Computed values

hexagonal Rb3Bi, free holes | HSE06+SOC | Seebeck coefficient at 600 K (doping 1e+20 per cm³): 3 μV/K